OsSe₂Br₁₂ (space group C2/m), 189Os Mössbauer spectroscopy by r2SCAN+rVV10 → Os quadrupole interaction eQV_zz -24.97 mm/s, electric field gradient V_zz at Os -35.1 ×10²¹ V/m², EFG asymmetry parameter η at the Os site 0.29
rock-salt YN (space group Fm-3m), O on N's site, in the growth that favours it most by r2SCAN with HSE06 band edges (remark: further charges may be stable; Its formation energy is below zero at every Fermi level, so either the crystal takes up this defect in bulk, or a competing phase that would limit it isn't listed) → formation energy at the VBM for charge state 0 -0.58 eV